Relaxed structures from a DFT study of W on Ti's site at the prismatic ⟨a⟩ edge dislocation in Ti (P63/mmc)

They can include metastable forms and reference structures, such as a clean host or a free molecule. Learned potentials proposed many of the starting structures, and made any amorphous part.

The defect in the dipole's cell (Ti647W), relaxed in PBEsol with the first 426 atoms held:
648
Lattice="39.0903 0 0 1.3669 30.2865 0 0 0 9.1859" pbc="T T T"
Ti 35.373 1.464 0.001
Ti 38.375 1.549 0.001
Ti 2.349 1.72 0.001
Ti 5.351 1.794 0.001
Ti 8.366 1.8 0.001
Ti 11.387 1.804 0.001
Ti 14.396 1.802 0.001
Ti 36.849 3.979 0.001
Ti 0.764 4.079 0.001
Ti 3.854 4.269 0.001
Ti 6.862 4.295 0.001
Ti 9.87 4.295 0.001
Ti 12.877 4.305 0.001
Ti 38.282 6.525 0.001
Ti 2.228 6.642 0.002
Ti 5.391 6.898 0.001
Ti 8.375 6.884 0.002
Ti 11.351 6.891 0.001
Ti 36.578 9 0.001
Ti 39.423 9.109 0.001
Ti 3.113 9.296 0.001
Ti 5.839 9.607 0.001
Ti 8.523 9.632 0
Ti 11.192 9.638 0.001
Ti 37.869 11.627 0.001
Ti 1.561 11.802 0.001
Ti 4.327 12.024 0.001
Ti 7.117 12.158 0
Ti 9.85 12.176 0
Ti 12.583 12.172 0
Ti 36.386 14.142 0.001
Ti 39.161 14.312 0.001
Ti 2.85 14.49 0
Ti 5.649 14.619 0
Ti 14.035 14.642 0
Ti 8.451 14.713 0
Ti 11.234 14.721 0
Ti 34.924 16.655 0.001
Ti 37.693 16.821 0.001
Ti 1.383 16.986 0.001
Ti 4.19 17.102 0
Ti 15.478 17.134 0
Ti 7.008 17.199 0
Ti 12.66 17.216 0
Ti 9.834 17.254 0
Ti 30.769 19.231 0.002
Ti 33.468 19.152 0.001
Ti 36.209 19.306 0.001
Ti 19.756 19.527 0.001
Ti 38.987 19.47 0.001
Ti 2.712 19.585 0
Ti 16.933 19.626 0.001
Ti 5.546 19.679 0
Ti 8.393 19.742 0
Ti 14.098 19.705 0
Ti 11.25 19.751 0
Ti 34.741 21.741 0.002
Ti 24.06 21.888 0.001
Ti 32.104 21.859 0
Ti 37.467 21.936 0.001
Ti 1.205 22.046 0.001
Ti 21.252 21.999 0.001
Ti 4.048 22.139 0
Ti 18.423 22.095 0.001
Ti 6.919 22.209 0
Ti 9.806 22.24 0
Ti 12.693 22.23 0
Ti 15.567 22.177 0
Ti 26.202 24.34 0.001
Ti 35.342 24.343 0.001
Ti 29.25 24.415 0.001
Ti 32.283 24.418 0.001
Ti 23.085 24.453 0.001
Ti 38.474 24.483 0.001
Ti 2.381 24.583 0.001
Ti 17.145 24.63 0.001
Ti 20.098 24.551 0.001
Ti 5.343 24.656 0.001
Ti 8.299 24.703 0.001
Ti 11.252 24.716 0.001
Ti 14.201 24.69 0
Ti 24.738 26.79 0.001
Ti 27.73 26.785 0.001
Ti 30.761 26.802 0.001
Ti 33.795 26.784 0.001
Ti 36.793 26.791 0.001
Ti 21.702 26.948 0.001
Ti 39.858 26.967 0.001
Ti 3.774 27.076 0.001
Ti 6.763 27.138 0.001
Ti 15.732 27.129 0.001
Ti 18.709 27.059 0.001
Ti 9.754 27.17 0.001
Ti 12.748 27.167 0.001
Ti 32.27 29.225 0.001
Ti 35.273 29.254 0.001
Ti 38.268 29.313 0.001
Ti 2.236 29.48 0.001
Ti 20.234 29.476 0.001
Ti 5.241 29.573 0.001
Ti 8.236 29.614 0.001
Ti 11.249 29.623 0.001
Ti 14.257 29.614 0.001
Ti 17.243 29.571 0.001
Ti 33.896 0.686 2.298
Ti 36.899 0.769 2.298
Ti 0.867 0.935 2.298
Ti 3.864 1.004 2.298
Ti 6.856 1.041 2.298
Ti 9.875 1.048 2.298
Ti 12.889 1.037 2.298
Ti 15.872 0.995 2.297
Ti 35.368 3.178 2.298
Ti 38.373 3.281 2.298
Ti 2.346 3.454 2.298
Ti 5.339 3.489 2.298
Ti 8.357 3.471 2.298
Ti 11.383 3.473 2.298
Ti 14.395 3.491 2.297
Ti 36.776 5.669 2.298
Ti 0.678 5.772 2.298
Ti 3.771 5.925 2.298
Ti 6.843 5.861 2.298
Ti 9.865 5.852 2.298
Ti 12.887 5.869 2.298
Ti 38.002 8.199 2.298
Ti 1.756 8.311 2.298
Ti 7.156 8.42 2.299
Ti 9.861 8.409 2.297
Ti 12.566 8.43 2.298
Ti 4.507 8.522 2.297
Ti 36.501 10.655 2.298
Ti 39.325 10.765 2.298
Ti 3.027 10.933 2.298
Ti 8.491 11.031 2.296
Ti 11.216 11.036 2.297
Ti 5.783 11.106 2.297
Ti 37.844 13.247 2.298
Ti 1.539 13.408 2.297
Ti 4.312 13.583 2.297
Ti 7.101 13.678 2.296
Ti 9.845 13.676 2.296
Ti 12.59 13.691 2.296
Ti 36.382 15.738 2.298
Ti 39.16 15.911 2.297
Ti 2.842 16.089 2.297
Ti 5.642 16.208 2.297
Ti 14.029 16.231 2.296
Ti 8.444 16.283 2.297
Ti 11.225 16.29 2.296
Ti 32.136 18.089 2.298
Ti 34.911 18.2 2.297
Ti 37.671 18.414 2.297
Ti 1.352 18.601 2.297
Ti 4.16 18.729 2.297
Ti 18.306 18.656 2.297
Ti 6.988 18.82 2.297
Ti 12.653 18.835 2.297
Ti 15.484 18.76 2.297
Ti 9.82 18.866 2.297
Ti 28.109 20.615 2.298
Ti 30.764 20.632 2.299
Ti 33.42 20.626 2.297
Ti 25.404 20.86 2.297
Ti 36.125 20.921 2.298
Ti 22.653 21.05 2.297
Ti 38.881 21.12 2.297
Ti 2.621 21.239 2.297
Ti 19.839 21.173 2.297
Ti 5.482 21.335 2.297
Ti 16.987 21.277 2.297
Ti 8.358 21.395 2.297
Ti 11.242 21.402 2.297
Ti 14.12 21.357 2.297
Ti 27.789 23.342 2.298
Ti 30.766 23.388 2.298
Ti 33.743 23.352 2.298
Ti 24.649 23.554 2.298
Ti 36.908 23.605 2.297
Ti 21.61 23.662 2.297
Ti 39.953 23.716 2.297
Ti 3.851 23.811 2.297
Ti 15.668 23.847 2.297
Ti 18.626 23.76 2.297
Ti 6.816 23.886 2.297
Ti 9.772 23.919 2.297
Ti 12.721 23.905 2.297
Ti 26.248 25.973 2.297
Ti 29.251 25.974 2.297
Ti 32.269 25.979 2.297
Ti 35.276 25.988 2.297
Ti 23.175 26.125 2.297
Ti 20.179 26.227 2.297
Ti 38.375 26.168 2.297
Ti 2.291 26.268 2.297
Ti 5.279 26.346 2.297
Ti 17.201 26.312 2.297
Ti 8.265 26.399 2.297
Ti 11.247 26.414 2.297
Ti 14.226 26.38 2.297
Ti 30.754 28.475 2.297
Ti 33.778 28.474 2.297
Ti 36.784 28.528 2.297
Ti 21.695 28.668 2.297
Ti 39.85 28.698 2.297
Ti 3.764 28.789 2.297
Ti 6.75 28.849 2.297
Ti 15.731 28.833 2.297
Ti 18.706 28.764 2.297
Ti 9.744 28.885 2.297
Ti 12.745 28.879 2.297
Ti 35.373 1.464 4.594
Ti 38.375 1.549 4.594
Ti 2.349 1.72 4.594
Ti 5.351 1.794 4.594
Ti 8.366 1.8 4.594
Ti 11.387 1.803 4.594
Ti 14.396 1.802 4.594
Ti 36.849 3.979 4.594
Ti 0.764 4.079 4.594
Ti 3.854 4.269 4.594
Ti 6.862 4.295 4.594
Ti 9.87 4.295 4.594
Ti 12.877 4.305 4.594
Ti 38.282 6.525 4.594
Ti 2.228 6.642 4.595
Ti 5.39 6.898 4.594
Ti 8.375 6.884 4.595
Ti 11.351 6.89 4.594
Ti 36.578 9 4.594
Ti 39.423 9.109 4.594
Ti 3.113 9.296 4.594
Ti 5.839 9.607 4.594
Ti 8.523 9.632 4.593
Ti 11.192 9.638 4.594
Ti 37.869 11.626 4.594
Ti 1.561 11.802 4.594
Ti 4.327 12.024 4.593
Ti 7.117 12.158 4.593
Ti 9.85 12.176 4.593
Ti 12.583 12.172 4.593
Ti 36.386 14.142 4.594
Ti 39.161 14.313 4.594
Ti 2.85 14.49 4.593
Ti 5.649 14.619 4.593
Ti 14.035 14.642 4.593
Ti 8.451 14.714 4.593
Ti 11.234 14.721 4.593
Ti 34.924 16.655 4.594
Ti 37.693 16.821 4.594
Ti 1.383 16.986 4.594
Ti 4.19 17.102 4.593
Ti 15.478 17.134 4.593
Ti 7.008 17.199 4.593
Ti 12.66 17.216 4.593
Ti 9.834 17.254 4.593
Ti 30.769 19.231 4.595
Ti 33.469 19.152 4.594
Ti 36.209 19.306 4.594
Ti 19.756 19.527 4.594
Ti 38.987 19.47 4.594
Ti 2.712 19.585 4.593
Ti 16.933 19.626 4.593
Ti 5.546 19.679 4.593
Ti 8.393 19.742 4.593
Ti 14.098 19.705 4.593
Ti 11.25 19.751 4.593
Ti 26.777 21.735 4.591
Ti 34.741 21.741 4.595
Ti 24.06 21.888 4.594
Ti 29.419 21.854 4.593
Ti 32.104 21.858 4.592
Ti 37.467 21.935 4.594
Ti 1.205 22.046 4.594
Ti 21.252 21.999 4.594
Ti 4.048 22.139 4.593
Ti 18.423 22.095 4.593
Ti 6.919 22.209 4.593
Ti 9.806 22.24 4.593
Ti 12.693 22.23 4.593
Ti 15.567 22.177 4.593
Ti 26.202 24.34 4.594
Ti 35.342 24.343 4.594
Ti 29.249 24.415 4.594
Ti 32.283 24.418 4.594
Ti 23.085 24.453 4.594
Ti 38.474 24.483 4.594
Ti 2.381 24.582 4.593
Ti 17.145 24.63 4.593
Ti 20.098 24.551 4.594
Ti 5.343 24.656 4.594
Ti 8.299 24.703 4.593
Ti 11.252 24.716 4.593
Ti 14.201 24.69 4.593
Ti 24.738 26.79 4.594
Ti 27.73 26.785 4.594
Ti 30.761 26.802 4.594
Ti 33.795 26.784 4.594
Ti 36.793 26.791 4.594
Ti 21.702 26.948 4.594
Ti 39.858 26.967 4.594
Ti 3.774 27.076 4.594
Ti 6.763 27.138 4.594
Ti 15.732 27.129 4.594
Ti 18.709 27.059 4.594
Ti 9.754 27.17 4.594
Ti 12.748 27.167 4.594
Ti 32.27 29.225 4.594
Ti 35.273 29.254 4.594
Ti 38.268 29.313 4.594
Ti 2.236 29.48 4.594
Ti 20.234 29.476 4.594
Ti 5.241 29.573 4.594
Ti 8.236 29.614 4.594
Ti 11.249 29.623 4.594
Ti 14.257 29.615 4.594
Ti 17.243 29.571 4.594
Ti 33.896 0.685 6.891
Ti 36.899 0.769 6.89
Ti 0.867 0.935 6.891
Ti 3.864 1.004 6.89
Ti 6.856 1.041 6.891
Ti 9.875 1.048 6.891
Ti 12.889 1.037 6.89
Ti 15.872 0.995 6.89
Ti 35.368 3.178 6.891
Ti 38.373 3.281 6.891
Ti 2.346 3.454 6.891
Ti 5.339 3.489 6.891
Ti 8.357 3.471 6.891
Ti 11.383 3.473 6.891
Ti 14.395 3.491 6.89
Ti 36.776 5.669 6.891
Ti 0.678 5.773 6.891
Ti 3.771 5.925 6.891
Ti 6.843 5.861 6.89
Ti 9.865 5.852 6.891
Ti 12.887 5.869 6.891
Ti 38.002 8.199 6.891
Ti 1.756 8.311 6.891
Ti 7.156 8.42 6.893
Ti 9.861 8.409 6.89
Ti 12.566 8.43 6.89
Ti 4.507 8.522 6.89
Ti 36.501 10.655 6.891
Ti 39.325 10.765 6.891
Ti 3.027 10.933 6.891
Ti 8.491 11.031 6.889
Ti 11.216 11.037 6.89
Ti 5.783 11.106 6.89
Ti 37.844 13.247 6.891
Ti 1.539 13.408 6.89
Ti 4.312 13.583 6.89
Ti 7.101 13.678 6.889
Ti 9.845 13.676 6.89
Ti 12.59 13.691 6.889
Ti 36.382 15.738 6.891
Ti 39.16 15.911 6.89
Ti 2.842 16.089 6.89
Ti 5.642 16.209 6.89
Ti 14.029 16.231 6.89
Ti 8.444 16.283 6.89
Ti 11.226 16.29 6.89
Ti 32.136 18.089 6.891
Ti 34.912 18.2 6.89
Ti 37.67 18.414 6.89
Ti 1.352 18.601 6.89
Ti 4.16 18.729 6.89
Ti 18.306 18.656 6.89
Ti 6.988 18.82 6.89
Ti 12.653 18.835 6.89
Ti 15.484 18.76 6.89
Ti 9.82 18.866 6.89
Ti 28.108 20.614 6.891
Ti 30.764 20.632 6.891
Ti 33.42 20.626 6.89
Ti 25.404 20.861 6.89
Ti 36.125 20.92 6.891
Ti 22.653 21.05 6.89
Ti 38.881 21.12 6.891
Ti 2.621 21.239 6.89
Ti 19.839 21.173 6.89
Ti 5.482 21.335 6.89
Ti 16.987 21.277 6.89
Ti 8.358 21.395 6.89
Ti 11.242 21.402 6.89
Ti 14.12 21.357 6.89
Ti 27.79 23.342 6.891
Ti 30.766 23.387 6.891
Ti 33.743 23.352 6.891
Ti 24.649 23.554 6.891
Ti 36.907 23.605 6.89
Ti 21.61 23.662 6.89
Ti 39.953 23.716 6.89
Ti 3.851 23.811 6.89
Ti 15.668 23.847 6.89
Ti 18.626 23.76 6.89
Ti 6.816 23.886 6.89
Ti 9.772 23.919 6.89
Ti 12.721 23.905 6.89
Ti 26.248 25.973 6.89
Ti 29.251 25.974 6.89
Ti 32.269 25.979 6.89
Ti 35.276 25.987 6.89
Ti 23.175 26.124 6.89
Ti 20.179 26.227 6.89
Ti 38.375 26.168 6.89
Ti 2.291 26.268 6.89
Ti 5.279 26.346 6.89
Ti 17.201 26.312 6.89
Ti 8.265 26.399 6.89
Ti 11.247 26.414 6.89
Ti 14.226 26.38 6.89
Ti 30.754 28.475 6.89
Ti 33.778 28.474 6.89
Ti 36.784 28.528 6.89
Ti 21.695 28.668 6.89
Ti 39.85 28.698 6.89
Ti 3.764 28.789 6.89
Ti 6.75 28.849 6.89
Ti 15.731 28.832 6.89
Ti 18.706 28.764 6.89
Ti 9.744 28.885 6.89
Ti 12.745 28.879 6.89
Ti 26.777 21.735 9.185
Ti 29.419 21.854 9.185
Ti 26.39 1.414 0.001
Ti 29.38 1.395 0.001
Ti 32.383 1.413 0.001
Ti 23.414 1.469 0.001
Ti 20.427 1.572 0.001
Ti 17.388 1.732 0.001
Ti 24.917 3.927 0.001
Ti 27.866 3.889 0.001
Ti 30.859 3.876 0.001
Ti 33.858 3.911 0.002
Ti 21.942 4.011 0.001
Ti 18.951 4.115 0.001
Ti 15.881 4.289 0.001
Ti 29.354 6.377 0.001
Ti 32.324 6.376 0.001
Ti 35.298 6.436 0.001
Ti 23.495 6.465 0.001
Ti 26.344 6.458 0.001
Ti 20.522 6.569 0.001
Ti 17.489 6.685 0.001
Ti 14.335 6.918 0.001
Ti 27.879 8.906 0.002
Ti 30.806 8.881 0.002
Ti 33.702 8.913 0.001
Ti 22.285 9.069 0.001
W 25.072 9.142 0.001
Ti 19.405 9.169 0.001
Ti 16.617 9.344 0.001
Ti 13.88 9.625 0.001
Ti 29.378 11.409 0.001
Ti 32.217 11.426 0.001
Ti 26.549 11.52 0.001
Ti 35.052 11.506 0.001
Ti 23.743 11.633 0.002
Ti 20.937 11.688 0.001
Ti 18.154 11.857 0.001
Ti 15.378 12.055 0.001
Ti 27.99 14.023 0.002
Ti 30.786 13.97 0.001
Ti 33.585 14.028 0.001
Ti 25.19 14.128 0.001
Ti 22.404 14.244 0.001
Ti 19.624 14.381 0.001
Ti 16.839 14.527 0.001
Ti 26.634 16.637 0.002
Ti 29.413 16.573 0.002
Ti 32.143 16.57 0.002
Ti 23.858 16.767 0.001
Ti 21.079 16.906 0.001
Ti 18.288 17.032 0.001
Ti 28.068 19.153 0.002
Ti 25.329 19.264 0.001
Ti 22.556 19.408 0.001
Ti 29.247 29.224 0.001
Ti 23.262 29.317 0.001
Ti 26.249 29.253 0.001
Ti 27.878 0.647 2.296
Ti 24.878 0.675 2.3
Ti 30.891 0.66 2.298
Ti 21.882 0.758 2.297
Ti 18.854 0.92 2.297
Ti 26.388 3.108 2.299
Ti 29.369 3.111 2.297
Ti 32.37 3.129 2.296
Ti 23.399 3.168 2.293
Ti 20.415 3.291 2.299
Ti 17.379 3.456 2.297
Ti 24.946 5.569 2.315
Ti 27.881 5.581 2.281
Ti 30.839 5.575 2.297
Ti 33.807 5.606 2.297
Ti 22.005 5.687 2.294
Ti 19.03 5.799 2.296
Ti 15.953 5.94 2.297
Ti 29.359 8.048 2.294
Ti 23.685 8.116 2.283
Ti 26.459 8.07 2.302
Ti 32.257 8.057 2.296
Ti 35.144 8.112 2.298
Ti 20.819 8.235 2.289
Ti 17.975 8.35 2.296
Ti 15.222 8.544 2.297
Ti 27.942 10.549 2.294
Ti 30.801 10.533 2.301
Ti 25.106 10.609 2.305
Ti 33.658 10.571 2.298
Ti 22.298 10.7 2.293
Ti 19.48 10.816 2.298
Ti 16.688 10.975 2.297
Ti 13.927 11.124 2.297
Ti 29.366 13.033 2.295
Ti 32.208 13.049 2.298
Ti 26.544 13.113 2.302
Ti 35.032 13.134 2.298
Ti 23.742 13.213 2.303
Ti 20.95 13.312 2.295
Ti 18.163 13.463 2.297
Ti 15.383 13.615 2.297
Ti 30.779 15.539 2.299
Ti 27.982 15.598 2.298
Ti 33.584 15.615 2.297
Ti 25.185 15.705 2.3
Ti 22.397 15.839 2.297
Ti 19.622 15.987 2.298
Ti 16.836 16.13 2.296
Ti 29.409 18.084 2.298
Ti 26.64 18.172 2.299
Ti 23.874 18.351 2.298
Ti 21.101 18.517 2.297
Ti 24.735 28.512 2.297
Ti 27.736 28.466 2.298
Ti 26.399 1.408 4.594
Ti 29.38 1.393 4.594
Ti 32.385 1.413 4.594
Ti 23.407 1.471 4.594
Ti 20.426 1.57 4.594
Ti 17.389 1.731 4.594
Ti 24.909 3.901 4.594
Ti 27.882 3.89 4.594
Ti 30.871 3.87 4.594
Ti 33.86 3.909 4.594
Ti 21.948 4.011 4.594
Ti 18.949 4.117 4.594
Ti 15.879 4.289 4.594
Ti 26.427 6.394 4.594
Ti 29.364 6.364 4.594
Ti 32.331 6.375 4.594
Ti 35.3 6.435 4.594
Ti 23.475 6.471 4.594
Ti 20.512 6.572 4.594
Ti 17.484 6.684 4.594
Ti 14.336 6.918 4.594
Ti 27.934 8.9 4.594
Ti 30.818 8.869 4.595
Ti 33.703 8.912 4.594
Ti 25.066 8.951 4.594
Ti 22.235 9.053 4.594
Ti 19.397 9.162 4.594
Ti 16.614 9.344 4.594
Ti 13.88 9.625 4.594
Ti 29.381 11.418 4.594
Ti 32.223 11.428 4.594
Ti 26.563 11.496 4.594
Ti 35.053 11.506 4.594
Ti 23.724 11.605 4.594
Ti 20.934 11.698 4.594
Ti 18.15 11.857 4.594
Ti 15.377 12.055 4.593
Ti 27.997 14.023 4.594
Ti 30.786 13.966 4.594
Ti 33.584 14.03 4.594
Ti 25.19 14.118 4.594
Ti 22.396 14.245 4.594
Ti 19.625 14.379 4.594
Ti 16.839 14.528 4.593
Ti 26.635 16.634 4.595
Ti 29.412 16.574 4.595
Ti 32.144 16.571 4.595
Ti 23.857 16.765 4.594
Ti 21.08 16.908 4.594
Ti 18.287 17.032 4.594
Ti 28.068 19.153 4.595
Ti 25.328 19.263 4.594
Ti 22.556 19.408 4.594
Ti 29.247 29.224 4.594
Ti 23.263 29.317 4.594
Ti 26.247 29.25 4.594
Ti 27.878 0.647 6.892
Ti 24.878 0.675 6.888
Ti 30.89 0.66 6.891
Ti 21.882 0.758 6.891
Ti 18.854 0.92 6.891
Ti 26.388 3.108 6.889
Ti 29.369 3.111 6.891
Ti 32.37 3.129 6.893
Ti 23.399 3.168 6.895
Ti 20.415 3.291 6.889
Ti 17.379 3.456 6.89
Ti 24.946 5.568 6.873
Ti 27.881 5.581 6.908
Ti 30.839 5.575 6.892
Ti 33.807 5.605 6.892
Ti 22.005 5.687 6.894
Ti 19.03 5.799 6.892
Ti 15.953 5.94 6.891
Ti 29.359 8.047 6.895
Ti 23.685 8.116 6.905
Ti 26.459 8.07 6.886
Ti 32.257 8.057 6.893
Ti 35.144 8.112 6.891
Ti 20.819 8.235 6.899
Ti 17.975 8.35 6.891
Ti 15.222 8.544 6.891
Ti 27.942 10.548 6.895
Ti 30.801 10.533 6.888
Ti 25.105 10.61 6.883
Ti 33.658 10.571 6.891
Ti 22.298 10.7 6.895
Ti 19.48 10.816 6.889
Ti 16.688 10.975 6.89
Ti 13.927 11.124 6.89
Ti 29.366 13.033 6.894
Ti 32.208 13.049 6.891
Ti 26.544 13.113 6.886
Ti 35.032 13.134 6.89
Ti 23.742 13.213 6.885
Ti 20.949 13.312 6.893
Ti 18.163 13.463 6.89
Ti 15.383 13.615 6.889
Ti 30.779 15.54 6.89
Ti 27.982 15.598 6.891
Ti 33.584 15.615 6.891
Ti 25.185 15.705 6.888
Ti 22.397 15.839 6.891
Ti 19.622 15.987 6.889
Ti 16.836 16.13 6.89
Ti 29.409 18.084 6.891
Ti 26.64 18.172 6.89
Ti 23.874 18.351 6.89
Ti 21.102 18.517 6.89
Ti 24.735 28.512 6.891
Ti 27.736 28.466 6.89

The defect in the perfect supercell (Ti255W), relaxed in PBEsol with the first 38 atoms held:
256
Lattice="23.2114 0 0 11.6057 20.1017 0 0 0 9.1859" pbc="T T T"
Ti 11.606 1.675 0
Ti 11.606 6.701 0
Ti 10.155 9.213 0
Ti 13.056 9.213 0
Ti 17.409 11.726 0
Ti 29.014 11.726 0
Ti 21.761 14.239 0
Ti 24.662 14.239 0
Ti 23.212 16.751 0
Ti 11.606 3.35 2.297
Ti 11.606 8.376 2.297
Ti 7.254 10.888 2.297
Ti 15.958 10.888 2.297
Ti 20.31 13.401 2.297
Ti 23.212 13.401 2.297
Ti 26.113 13.401 2.297
Ti 21.761 15.914 2.297
Ti 24.662 15.914 2.297
Ti 23.212 18.427 2.297
Ti 11.606 1.675 4.593
Ti 11.606 6.701 4.593
Ti 10.155 9.213 4.593
Ti 13.056 9.213 4.593
Ti 17.409 11.726 4.593
Ti 29.014 11.726 4.593
Ti 21.761 14.239 4.593
Ti 24.662 14.239 4.593
Ti 23.212 16.751 4.593
Ti 11.606 3.35 6.889
Ti 11.606 8.376 6.889
Ti 7.254 10.888 6.889
Ti 15.958 10.888 6.889
Ti 20.31 13.401 6.889
Ti 23.212 13.401 6.889
Ti 26.113 13.401 6.889
Ti 21.761 15.914 6.889
Ti 24.662 15.914 6.889
Ti 23.212 18.427 6.889
Ti 2.862 1.686 0.002
Ti 5.789 1.679 0.001
Ti 8.7 1.676 0
Ti 14.513 1.676 0
Ti 17.422 1.677 0
Ti 20.343 1.679 -0.001
Ti 4.347 4.184 0
Ti 7.253 4.188 0
Ti 10.157 4.187 0
Ti 13.058 4.188 0
Ti 15.962 4.188 0
Ti 18.869 4.184 0
Ti 21.776 4.155 0.001
Ti 24.653 4.153 0.001
Ti 5.803 6.7 0
Ti 8.704 6.7 0
Ti 14.509 6.7 0
Ti 17.412 6.699 0
Ti 20.317 6.689 0
Ti 23.213 6.686 0
Ti 26.11 6.689 0
Ti 7.254 9.214 0
Ti 15.96 9.214 0
Ti 18.862 9.209 0
Ti 21.763 9.208 0
Ti 24.662 9.208 0
Ti 27.562 9.209 0
Ti 8.705 11.727 0
Ti 11.607 11.727 0
Ti 14.509 11.726 0
Ti 20.311 11.725 0
Ti 23.212 11.725 0
Ti 26.113 11.726 0
Ti 10.157 14.241 0
Ti 13.057 14.241 0
Ti 15.956 14.244 0
Ti 18.859 14.24 0
Ti 27.565 14.24 0
Ti 30.469 14.243 0
Ti 11.607 16.76 0
Ti 14.498 16.764 0.001
Ti 17.404 16.756 0
Ti 20.309 16.753 0
Ti 26.115 16.753 0
Ti 29.02 16.755 0
Ti 31.925 16.762 0
Ti 13.029 19.297 0.001
Ti 15.943 19.274 0.001
Ti 18.854 19.267 0
Ti 21.76 19.265 0
Ti 24.665 19.265 0
Ti 27.57 19.267 0
Ti 30.478 19.271 -0.001
Ti 33.389 19.29 0
Ti 4.342 0.839 2.292
Ti 7.248 0.839 2.296
Ti 10.152 0.837 2.296
Ti 13.057 0.837 2.296
Ti 15.961 0.838 2.296
Ti 18.866 0.837 2.293
Ti 21.782 0.847 2.297
Ti 1.428 0.852 2.299
Ti 23.217 3.326 2.299
Ti 2.922 3.362 2.305
Ti 5.807 3.352 2.296
Ti 8.706 3.35 2.296
Ti 14.506 3.35 2.296
Ti 17.407 3.351 2.296
Ti 20.297 3.356 2.303
Ti 4.356 5.865 2.295
Ti 7.254 5.863 2.298
Ti 10.155 5.863 2.297
Ti 13.056 5.863 2.296
Ti 15.957 5.863 2.297
Ti 18.857 5.863 2.296
Ti 21.764 5.854 2.294
Ti 24.659 5.855 2.292
Ti 5.804 8.377 2.296
Ti 8.704 8.375 2.296
Ti 14.506 8.375 2.296
Ti 17.407 8.375 2.296
Ti 20.31 8.371 2.296
Ti 23.21 8.368 2.295
Ti 26.111 8.371 2.296
Ti 10.155 10.887 2.296
Ti 13.056 10.887 2.296
Ti 18.859 10.887 2.296
Ti 21.76 10.885 2.296
Ti 24.661 10.885 2.296
Ti 27.562 10.887 2.296
Ti 8.704 13.399 2.296
Ti 11.605 13.399 2.297
Ti 14.506 13.398 2.296
Ti 17.407 13.402 2.296
Ti 29.014 13.401 2.296
Ti 10.154 15.91 2.295
Ti 13.056 15.909 2.296
Ti 15.953 15.917 2.296
Ti 18.856 15.915 2.296
Ti 27.565 15.915 2.296
Ti 30.468 15.916 2.296
Ti 11.605 18.405 2.305
Ti 14.499 18.434 2.293
Ti 17.4 18.43 2.295
Ti 20.306 18.427 2.296
Ti 26.115 18.427 2.296
Ti 29.019 18.429 2.295
Ti 31.919 18.431 2.292
Ti 2.905 1.677 4.594
Ti 5.797 1.676 4.593
Ti 8.702 1.675 4.593
Ti 14.511 1.676 4.593
Ti 17.415 1.675 4.593
Ti 20.307 1.676 4.593
Ti 23.214 1.676 4.592
Ti 4.363 4.194 4.594
Ti 7.258 4.187 4.593
Ti 10.157 4.188 4.593
Ti 13.058 4.188 4.593
Ti 15.959 4.187 4.593
Ti 18.856 4.192 4.593
Ti 21.76 4.19 4.593
Ti 24.667 4.192 4.594
Ti 5.805 6.704 4.593
Ti 8.706 6.701 4.593
Ti 14.508 6.701 4.593
Ti 17.411 6.702 4.593
Ti 20.315 6.697 4.593
Ti 23.214 6.699 4.593
Ti 26.112 6.696 4.593
Ti 7.255 9.214 4.593
Ti 15.959 9.214 4.593
Ti 18.862 9.211 4.593
Ti 21.763 9.212 4.593
Ti 24.662 9.213 4.593
Ti 27.563 9.211 4.593
Ti 8.705 11.727 4.593
Ti 11.607 11.725 4.593
Ti 14.509 11.726 4.593
Ti 20.311 11.726 4.593
Ti 23.212 11.726 4.593
Ti 26.113 11.726 4.593
Ti 10.155 14.238 4.593
Ti 13.06 14.238 4.593
Ti 15.957 14.242 4.593
Ti 18.86 14.24 4.593
Ti 27.565 14.24 4.593
Ti 30.467 14.241 4.593
Ti 11.607 16.743 4.593
Ti 14.505 16.758 4.593
Ti 17.409 16.754 4.593
Ti 20.311 16.752 4.593
Ti 26.114 16.752 4.593
Ti 29.017 16.753 4.593
Ti 31.92 16.756 4.593
Ti 13.057 19.263 4.594
Ti 15.956 19.267 4.594
Ti 18.858 19.264 4.593
Ti 21.761 19.264 4.593
Ti 24.665 19.265 4.593
Ti 27.567 19.265 4.593
Ti 30.468 19.265 4.593
Ti 33.366 19.259 4.593
Ti 4.342 0.84 6.895
Ti 7.247 0.838 6.89
Ti 10.152 0.837 6.89
Ti 13.057 0.837 6.89
Ti 15.961 0.838 6.89
Ti 18.866 0.838 6.892
Ti 21.78 0.845 6.885
Ti 1.429 0.851 6.888
Ti 23.214 3.327 6.886
Ti 2.919 3.36 6.881
Ti 5.807 3.352 6.89
Ti 8.706 3.35 6.89
Ti 14.506 3.35 6.89
Ti 17.407 3.351 6.89
Ti 20.297 3.357 6.884
Ti 4.355 5.865 6.891
Ti 7.254 5.863 6.889
Ti 10.155 5.863 6.89
Ti 13.055 5.863 6.889
Ti 15.957 5.863 6.889
Ti 18.857 5.863 6.89
Ti 21.763 5.854 6.893
Ti 24.659 5.855 6.893
Ti 5.803 8.377 6.89
Ti 8.704 8.375 6.89
Ti 14.506 8.375 6.889
Ti 17.407 8.375 6.889
Ti 20.31 8.37 6.89
Ti 23.21 8.368 6.891
Ti 26.111 8.371 6.89
Ti 10.154 10.887 6.889
Ti 13.056 10.887 6.889
Ti 18.859 10.887 6.89
Ti 21.76 10.886 6.89
Ti 24.661 10.885 6.89
Ti 27.562 10.886 6.89
Ti 8.704 13.399 6.89
Ti 11.605 13.399 6.889
Ti 14.507 13.398 6.89
Ti 17.407 13.402 6.89
Ti 29.014 13.401 6.89
Ti 10.154 15.909 6.89
Ti 13.056 15.909 6.89
Ti 15.953 15.917 6.89
Ti 18.856 15.915 6.89
Ti 27.565 15.915 6.89
Ti 30.467 15.916 6.89
Ti 11.605 18.407 6.882
Ti 14.499 18.433 6.895
Ti 17.401 18.43 6.892
Ti 20.306 18.427 6.89
Ti 26.115 18.427 6.89
Ti 29.019 18.429 6.891
Ti 31.92 18.431 6.892
W 23.194 1.679 9.183
